Calculated properties

L12 MgAg3 (Pm-3m); PET-OMat-S (machine-learned potential); bulk modulus: 75 GPa
Se1 Sn3 Te2 (P-3m1), ε_biax = -0.75% in the (0001) plane; PET-OMAD-S (machine-learned potential); lowest optical phonon at the zone centre (negative if imaginary): 32.16 cm⁻¹
Mo1 S1 Ta1 Te3 (P3m1), constrained to the MoVSTe3 lattice; DFT (LDA); density of states within about 0.2 eV of the Fermi level: 0.653 states/eV per atom
ordered Al0.5Ga0.5P0.5As0.5 (Pmc21), under an applied pressure of 1 GPa; DFT-PBEsol (remark: without LO-TO splitting); highest zone-center phonon frequency: 437 cm⁻¹
Fe2 Mn1 Ni3 (P2/m); DFT-PBE; lattice constant a: 4.347 Å; lattice constant b: 2.590 Å; lattice constant c: 6.209 Å; density: 8.143 g/cm³; mean distance to the nearest neighbour: 2.496 Å; β of the conventional cell: 91.74 °
ordered W0.5Mo0.5Te2 (P-6m2), ε_biax = -2.25% in the (0001) plane; rev-vdW-DF2 (remark: without LO-TO splitting); highest zone-center phonon frequency: 285 cm⁻¹
Fe1 O4 V1 (F222); DFT-r2SCAN; net magnetic moment: 0.00 μB per atom
B1 Ga1 P2 (P3m1); HSE06@PBE; calculated band gap: 1.03 eV